Computed values

Q: What does LAK with a full core hole on r²SCAN geometries give for an O atom (neighbours Ga at 1.88 Å (which has 4 O), Zn at 2.00 Å (3 O), Zn at 2.10 Å (4 O), In at 2.18 Å (5 O); 2.97 Å from the defect) at an O vacancy (charge +2; the missing O was bonded to 1 In, 1 Ga and 2 Zn; nearest metals Zn at 2.2 Å, In at 2.5 Å, Ga at 2.7 Å, Zn at 3.0 Å and In at 3.5 Å) in amorphous InGaZnO4 (cooled at 3 K/ps) (remark: such values missed their lab check; a learned potential made the glass; includes a lasting rearrangement of the glass)?
A: The oxygen K-edge absorption threshold shift ΔE relative to the same atom in the absence of the defect is 0.20 eV and the centre-of-gravity shift of the O K-edge absorption spectrum with respect to the same atom in the defect-free cell is -0.01 eV.

Q: What does PBEsol give for a 2-atom cluster of aluminum on an α-cristobalite SiO2(101) slab terminated with 4.9 single silanols nm⁻² (adsorption only, no surface reaction) (remark: the same calculation in r2SCAN+rVV10 missed its lab check)?
A: The energy of the heaped or upright form less the flat-lying form is -0.01 eV.

Q: What does r²SCAN+rVV10 give for a vacuum-separated HfO2 (011) slab containing 8 cation planes and constructed from the non-centrosymmetric orthorhombic structure (space group Pca2_1) (polar axis ∥ c, double-sided H2O adsorption at 1 per 37 Å² per face) (remark: not checked against measurements; includes the effect of the field from its faces' net charge)?
A: The half the slab's total excess 2D stress along the 5.22 Å lattice vector (tensile positive) is -1.34 N/m, the surface excess stress per side of the slab, at right angles to the 5.22 Å cell axis (negative if compressive) is 0.46 N/m and the per-face excess shear stress magnitude along the 5.22 Å cell vector is 0.07 N/m.